| Formula | Space group | Theory | Remark | Result |
|---|---|---|---|---|
| ordered Cd$_{0.25}$Hg$_{0.5}$Zn$_{0.25}$S | Cm, monoclinic | HSE | - | shortest distance from Cd to its first shell of neighbours 2.522 Å; longest distance from Cd to its first shell of neighbours 2.545 Å |
| aluminum monoxycarbide | P$\bar{4}$m2, tetragonal | mBJ | - | hole mass (harmonic mean over directions) 0.766 m_e |
| TlPSSe2 | Immm | PET-OMAD-S (machine-learned potential) | without LO-TO splitting | top optical phonon 502 cm-1 |
| LiPRuZr | F$\bar{4}$3m, cubic | PET-OMAD-S (machine-learned potential) | without LO-TO splitting | top optical phonon 404 cm-1 |